Ba<sub>2</sub>PbInO<sub>6</sub> [C2/m, monoclinic] | r2SCAN+rVV10 | ΔR between polarizations at 555 nm: 3 points
NaCuB<sub>3</sub>Se [I4/mmm, tetragonal] | HSE06 hybrid DFT | calculated lowest direct bandgap: 1.18 eV
MgGa<sub>2</sub>GeN<sub>4</sub> [I-42m, tetragonal] | r2SCAN+rVV10 | cell volume per atom: 12 Å³/atom
Y<sub>4</sub>Ni<sub>3</sub>ZrO<sub>14</sub> [R-3m, rhombohedral] | r2SCAN+U, harmonic | r2SCAN+U frequency of the lowest zone-center optical mode (imaginary reported as negative): 53 1/cm | highest Γ-point phonon frequency without LO-TO splitting (r2SCAN+U): 744 1/cm | lowest vibrational frequency among modes that double the unit cell (r2SCAN with Hubbard U, negative for an unstable mode): 58 1/cm | r2SCAN+U most negative phonon frequency (0 if no imaginary modes): 0 1/cm | maximum phonon frequency (r2SCAN+U): 772 1/cm | average phonon frequency (r2SCAN+U): 372 1/cm
V<sub>3</sub>B<sub>7</sub>O<sub>13</sub>I [F-43c, cubic] | r2SCAN+U | cell volume per atom: 10 Å³/atom
RuRh<sub>3</sub>In<sub>4</sub> [Im-3m, cubic], spin-orbit: if heavy | phonons alone in r2SCAN, at 300 K | phonon-limited electrical resistivity at room temperature (r2SCAN, including any spin-orbit correction): 3.81 uOhm cm | electron mean free path λ at room temperature (r2SCAN, with any SOC correction): 68.7 nm
CdZnSiTe4 [I-4] | r2SCAN+rVV10 | calculated lowest direct bandgap: 1.95 eV
(3 1 1) ordered Cd<sub>0.5</sub>Zn<sub>0.5</sub>As<sub>2</sub> surface [F222, orthorhombic] | r2SCAN+rVV10 (remark: may be polar) | specific surface energy: 0.7 J m⁻²